First-principles data

| formula | case | method | remark | result |
|---|---|---|---|---|
| Hf0.5Zr0.5O2:Ce (Pca2₁, Ce on 6.25% of cation sites) | Hf15Zr15Ce2O64 SQS (one configuration), (111) film strained biaxially by +2%, collective polarization reversal with role reversal of polar and spacer layers | r2SCAN meta-GGA | not checked against measurements; another path to the same state is lower | polarization switching barrier 41.6 meV per formula unit |
| baddeleyite-type hafnium(IV) oxide | O self-interstitial complexed with the O self-interstitial, charge -1, spin 1/2, about C1 symmetry, nucleus: O with 1 O at 2.01 Å and 3 Hf at 2.08 to 2.25 Å, 2.01 Å from the atom with the most spin | HSE06 hybrid DFT | this charge is never the stable one | smallest-magnitude principal value of the ¹⁷O hyperfine tensor 16.2 MHz; intermediate-magnitude principal value of the ¹⁷O hyperfine tensor 17.1 MHz; ¹⁷O HFC principal value A_ii (greatest in magnitude) -191 MHz; core contribution to the ¹⁷O Fermi contact term 60.3 MHz |